Simulation summary

GGA-PBE run on hexagonal Na6MgO4 [P63mc], V_{Mg}[0] defect, 44-atom supercell finished: total magnetic moment per cell = 2 μB, highest spin moment of any atom = 0.504 μB